Calculated properties

[r²SCAN] LaHfIr2Zn in I-4m2: ρλ product along the least favorable axis = 18.7 ×10⁻¹⁶ Ω m²
[r²SCAN] TlSc3N2 in P63/mmc, no. 194: ρλ product along the least favorable axis = 231 ×10⁻¹⁶ Ω m²
[r2SCAN+rVV10] Sr2IrP in P21/m, no. 11: ρλ product along the least favorable axis = 645 ×10⁻¹⁶ Ω m²
[r²SCAN] Ti4Ru3Pd in Pmmm, no. 47: ρλ product along the least favorable axis = 28.2 ×10⁻¹⁶ Ω m²
[r²SCAN] BaRuGa3 in Cm, no. 8: ρλ product along the least favorable axis = 268 ×10⁻¹⁶ Ω m²
[r²SCAN] dicobalt nitride in Pnnm, no. 58: ρλ product along the least favorable axis = 117 ×10⁻¹⁶ Ω m²
[r²SCAN] Nb12Ga3Ge in Pmmm, no. 47: ρλ product along the least favorable axis = 9.91 ×10⁻¹⁶ Ω m²
[r2SCAN+rVV10] CePa3Se8 in R-3m, no. 166: ρλ product along the least favorable axis = 636 ×10⁻¹⁶ Ω m², transport spin polarization = 100 %
[r²SCAN] Ca3Ga3Si in C2/m, no. 12: ρλ product along the least favorable axis = 54.4 ×10⁻¹⁶ Ω m²
[r²SCAN] Ag6SbF12 in R-3, no. 148: ρλ product along the least favorable axis = 297 ×10⁻¹⁶ Ω m², transport spin polarization = -99 %
[r²SCAN] Cr2IrC in R3m, no. 160: ρλ product along the least favorable axis = 18.1 ×10⁻¹⁶ Ω m²
[r2SCAN+rVV10] CaIn2Bi5 in I4/mmm, no. 139: ρλ product along the least favorable axis = 13.6 ×10⁻¹⁶ Ω m²
[r²SCAN] Ba2PtGaO6 in R-3m, no. 166: ρλ product along the least favorable axis = 76.7 ×10⁻¹⁶ Ω m², transport spin polarization = -100 %
[r²SCAN] Zr4In2BN in P-3m1: ρλ product along the least favorable axis = 51.0 ×10⁻¹⁶ Ω m²
[r²SCAN] TiCuSn in I4/mmm: ρλ product along the least favorable axis = 30.4 ×10⁻¹⁶ Ω m²
[r²SCAN] MgPd14Ga in P4/mmm, no. 123: ρλ product along the least favorable axis = 11.2 ×10⁻¹⁶ Ω m²